DFT results

Fe8Co2Si (C2/m), (100) surface, 6.9 Å film | DFT-PBEsol | mean nearest-neighbour distance 2.374 Å | vertical distance between the film's topmost and bottommost nuclei 5.951 Å | smallest interatomic separation 2.324 Å
TiAl₂ (Pmmn, no. 59), (010) slab, film thickness 5.6 Å | DFT (r2SCAN) | mean nearest-neighbour distance 2.747 Å | vertical distance between the film's topmost and bottommost nuclei 3.849 Å | smallest interatomic separation 2.740 Å
PtBiSe (P213), (001) surface, 12.9 Å film | DFT (r2SCAN) | mean nearest-neighbour distance 2.628 Å | vertical distance between the film's topmost and bottommost nuclei 11.51 Å | smallest interatomic separation 2.527 Å
CoCu₂Al₃ (P3m1, no. 156), (11-20) slab, film thickness 6.8 Å | DFT (r2SCAN) | mean nearest-neighbour distance 2.427 Å | vertical distance between the film's topmost and bottommost nuclei 5.630 Å | smallest interatomic separation 2.360 Å
WMoAl₂ (P4mm, no. 99), (110) slab, film thickness 6.8 Å | DFT (r2SCAN) | mean nearest-neighbour distance 2.632 Å | vertical distance between the film's topmost and bottommost nuclei 4.776 Å | smallest interatomic separation 2.549 Å
Pd₈AuIn₂ (C2/m, no. 12), (110) slab, film thickness 7.7 Å | DFT (r2SCAN) | mean nearest-neighbour distance 2.692 Å | vertical distance between the film's topmost and bottommost nuclei 7.117 Å | smallest interatomic separation 2.657 Å
Cs₂KI₃ (P-3m1, no. 164), (10-10) slab, film thickness 13.6 Å | hybrid DFT (HSE06) | mean nearest-neighbour distance 3.630 Å | vertical distance between the film's topmost and bottommost nuclei 13.35 Å | smallest interatomic separation 3.431 Å
UFeSi (Pnma, no. 62), (010) slab, film thickness 7.7 Å | DFT (r2SCAN) | mean nearest-neighbour distance 2.207 Å | vertical distance between the film's topmost and bottommost nuclei 6.498 Å | smallest interatomic separation 2.146 Å
Ag₃Sn₄ (C2/m, no. 12), (001) slab, film thickness 11.1 Å | DFT (r2SCAN) | mean nearest-neighbour distance 2.827 Å | vertical distance between the film's topmost and bottommost nuclei 8.962 Å | smallest interatomic separation 2.798 Å
MgHfBi (P4/nmm, no. 129), (100) slab, film thickness 10.8 Å | DFT (r2SCAN) | mean nearest-neighbour distance 2.999 Å | vertical distance between the film's topmost and bottommost nuclei 9.216 Å | smallest interatomic separation 2.965 Å
InTaOBr₄ (C2, no. 5), atomically thin sheet, 1-layer | rVV10 | mean nearest-neighbour distance 2.516 Å | distance between the outermost atomic planes 3.659 Å | lattice parameter a 3.895 Å | cell length b 7.774 Å
PtIn₅ (I4/mcm, no. 140), (100) slab, film thickness 7.0 Å | DFT (r2SCAN) | mean nearest-neighbour distance 2.827 Å | vertical distance between the film's topmost and bottommost nuclei 5.490 Å | smallest interatomic separation 2.783 Å
PtSSe (P-3m1), sheet, 1 layer | r²SCAN+D3(BJ) | mean nearest-neighbour distance 2.437 Å | distance between the outermost atomic planes 2.574 Å | lattice parameter a 3.605 Å
ScNbP (Pnma, no. 62), (010) slab, film thickness 10.6 Å | DFT-PBEsol | mean nearest-neighbour distance 2.568 Å | vertical distance between the film's topmost and bottommost nuclei 8.767 Å | smallest interatomic separation 2.501 Å
VPdAu (I4mm, no. 107), (110) slab, film thickness 7.8 Å | DFT-PBEsol | mean nearest-neighbour distance 2.612 Å | vertical distance between the film's topmost and bottommost nuclei 6.034 Å | smallest interatomic separation 2.517 Å
SrMgAg, (100) slab, film thickness ~9 Å, plane indexed on the ordered lattice, Cu replacing the outermost Ag atoms | DFT-PBEsol | mean nearest-neighbour distance 2.879 Å | distance between the outermost atomic planes 6.730 Å | substituent–host nearest-neighbor distance in the film 2.613 Å
HfMn2P2, (100) film, about 8 Å thick (on the ordered crystal's own axes), with Fe for the outermost Mn | DFT-PBEsol | mean nearest-neighbour distance 2.267 Å | distance between the outermost atomic planes 5.896 Å | substituent–host nearest-neighbor distance in the film 2.119 Å
BaSiF6 (Fm-3m), (110) surface, 6.0 Å film | hybrid DFT (HSE06) | mean nearest-neighbour distance 1.781 Å | vertical distance between the film's topmost and bottommost nuclei 5.347 Å | smallest interatomic separation 1.620 Å
CsYbI3 (Pnma), (100) surface, 8.6 Å film | DFT (r2SCAN) | mean nearest-neighbour distance 3.186 Å | vertical distance between the film's topmost and bottommost nuclei 7.865 Å | smallest interatomic separation 2.978 Å
Cd₂HgTe₃ (Imm2, no. 44), (010) slab, film thickness 20.7 Å | hybrid DFT (HSE06) | mean nearest-neighbour distance 2.813 Å | vertical distance between the film's topmost and bottommost nuclei 19.00 Å | smallest interatomic separation 2.776 Å
alpha-Li₂O, (311) slab, film thickness 9.7 Å | hybrid DFT (HSE06) | mean nearest-neighbour distance 1.847 Å | vertical distance between the film's topmost and bottommost nuclei 8.676 Å | smallest interatomic separation 1.700 Å
Sc₂TiB₆ (P6/mmm, no. 191), (10-10) slab, film thickness 13.9 Å | DFT (r2SCAN) | mean nearest-neighbour distance 1.965 Å | vertical distance between the film's topmost and bottommost nuclei 12.66 Å | smallest interatomic separation 1.609 Å
Ag4Sn (I4/m), (101) surface, 10.6 Å film | DFT (r2SCAN) | mean nearest-neighbour distance 2.828 Å | vertical distance between the film's topmost and bottommost nuclei 9.389 Å | smallest interatomic separation 2.760 Å
SrMg2Ag2Sn2 (R-3m), (10-10) surface, 6.8 Å film | DFT (r2SCAN) | mean nearest-neighbour distance 2.875 Å | vertical distance between the film's topmost and bottommost nuclei 5.535 Å | smallest interatomic separation 2.634 Å
monoclinic EuI₂, (001) slab, film thickness 7.7 Å | DFT-PBEsol | mean nearest-neighbour distance 3.075 Å | vertical distance between the film's topmost and bottommost nuclei 7.219 Å | smallest interatomic separation 3.007 Å
TaNb₄ (I4/m, no. 87), (001) slab, film thickness 4.9 Å | DFT (r2SCAN) | mean nearest-neighbour distance 2.721 Å | vertical distance between the film's topmost and bottommost nuclei 2.857 Å | smallest interatomic separation 2.717 Å
TiFeSi (Pnma, no. 62), (010) slab, film thickness 5.8 Å | DFT-PBEsol | mean nearest-neighbour distance 2.291 Å | vertical distance between the film's topmost and bottommost nuclei 4.159 Å | smallest interatomic separation 2.231 Å
RbLiCd₃O₄ (Cm, no. 8), (010) slab, film thickness 7.3 Å | DFT-PBEsol | mean nearest-neighbour distance 2.101 Å | vertical distance between the film's topmost and bottommost nuclei 5.733 Å | smallest interatomic separation 1.852 Å
Ba₄AuAg₂ (C2/m, no. 12), (010) slab, film thickness 12.0 Å | DFT (r2SCAN) | mean nearest-neighbour distance 3.142 Å | vertical distance between the film's topmost and bottommost nuclei 9.998 Å | smallest interatomic separation 2.864 Å
TiNb (P4/mmm, no. 123), (110) slab, film thickness 12.1 Å | DFT (r2SCAN) | mean nearest-neighbour distance 2.761 Å | vertical distance between the film's topmost and bottommost nuclei 9.782 Å | smallest interatomic separation 2.713 Å
Pb5SnS6 (P2/m), (110) surface, 10.8 Å film | DFT (r2SCAN) | mean nearest-neighbour distance 2.733 Å | vertical distance between the film's topmost and bottommost nuclei 9.522 Å | smallest interatomic separation 2.595 Å
PbHfO3 (C2/m), (110) surface, 3.7 Å film | hybrid DFT (HSE06) | mean nearest-neighbour distance 2.054 Å | vertical distance between the film's topmost and bottommost nuclei 2.801 Å | smallest interatomic separation 1.943 Å